First-principles data

Task: estimate the DFT-PBEsol result for a neutral Pt vacancy in Ti2VPt [Fm-3m] (32-atom cell, from the pure elements).
Answer: formation energy 4.68 eV